{"compound": "rhombohedral Ba2AgSi", "space_group": "R3m", "method": "HSEsol", "theoretical band-gap energy [eV]": 0.0}
{"compound": "tetragonal Sc2Te", "space_group": "P4/nmm", "method": "r2SCAN", "theoretical band-gap energy [eV]": 0.0}
{"compound": "trigonal CaCu2As2", "space_group": "P-3m1", "system": "(11-20)-oriented surface, 8.0 Å thick film", "method": "r2SCAN", "theoretical band-gap energy [eV]": 0.0}
{"compound": "double perovskite Ca2MgWO6", "method": "HSE06", "theoretical band-gap energy [eV]": 4.9}
{"compound": "InBSb2", "space_group": "P3m1", "system": "(11-20) surface, 8.1 Å film", "method": "HSE06", "theoretical band-gap energy [eV]": 0.7}
{"compound": "orthorhombic In2W3O12", "space_group": "Pbcn", "method": "HSE06", "theoretical band-gap energy [eV]": 6.2}
{"compound": "La5P4As", "system": "(001) film, approx. thickness: 11 Å, orientation: {110} (parent cubic basis), substitution: Ce for outermost La", "method": "vdW-DF-cx+U", "theoretical band-gap energy [eV]": 0.0}
{"compound": "Mg3BN3", "space_group": "P4/mmm", "method": "HSE06", "theoretical band-gap energy [eV]": 1.3}
{"compound": "WMoGe4", "space_group": "Cmmm", "system": "(010) surface, 8.2 Å film", "method": "r2SCAN+SOC", "theoretical band-gap energy [eV]": 0.0}
{"compound": "orthorhombic RbKAu2", "space_group": "Amm2", "system": "(110)-oriented surface, 10.0 Å thick film", "method": "MGGAC", "theoretical band-gap energy [eV]": 0.6}
{"compound": "orthorhombic CaPtP", "space_group": "Pmc2_1", "system": "(110)-oriented surface, 7.7 Å thick film", "method": "HSE06", "theoretical band-gap energy [eV]": 0.3}
{"compound": "rhombohedral HgIn4P4S", "space_group": "R3m", "system": "(11-20)-oriented surface, 6.2 Å thick film", "method": "N12-SX", "theoretical band-gap energy [eV]": 1.5}
{"compound": "trigonal Sr2TeBr2", "space_group": "P-3m1", "system": "(11-20)-oriented surface, 4.7 Å thick film", "method": "HSE12", "theoretical band-gap energy [eV]": 4.1}
{"compound": "orthorhombic ZrCoSi", "space_group": "Pnma", "system": "(001)-oriented surface, 17.6 Å thick film", "method": "r2SCAN", "theoretical band-gap energy [eV]": 0.0}
{"compound": "orthorhombic Zr2Co3Si4", "space_group": "Cmce", "method": "HSE06", "theoretical band-gap energy [eV]": 0.0}
{"compound": "TiNiGe half-Heusler", "method": "HSE06", "theoretical band-gap energy [eV]": 0.9}
{"compound": "NbRh", "space_group": "P21/m", "method": "HSE06", "theoretical band-gap energy [eV]": 0.0, "lab value": "NbRh (phase not stated): band gap = 0 eV (a metal, no gap)"}
{"compound": "Ba2SrMg", "space_group": "P4/mmm", "system": "(110) surface, 9.2 Å film", "method": "HSE06", "theoretical band-gap energy [eV]": 0.0}
{"compound": "SrCaAuZn", "space_group": "Amm2", "method": "r2SCAN-L", "theoretical band-gap energy [eV]": 0.0}
{"compound": "monoclinic CuAgZn4Al2Se8", "space_group": "Cm", "method": "HSE06", "theoretical band-gap energy [eV]": 1.2}
{"compound": "V2NbTa2C5", "space_group": "I4/mmm", "method": "optB88-vdW", "theoretical band-gap energy [eV]": 0.0}
{"compound": "PdF3", "space_group": "P321", "method": "r2SCAN-L", "theoretical band-gap energy [eV]": 0.0}
{"compound": "tetragonal LaZrPd2", "space_group": "P4/mmm", "system": "(110)-oriented surface, 7.1 Å thick film", "method": "AM05", "theoretical band-gap energy [eV]": 0.0}
{"compound": "monoclinic As2Se3", "space_group": "C2/m", "system": "sheet, 1L nanosheet", "method": "HSE06@PBE", "theoretical band-gap energy [eV]": 1.2, "lab value": "bulk As2Se3 (amorphous): optical gap = 1.8 eV (bulk glass)"}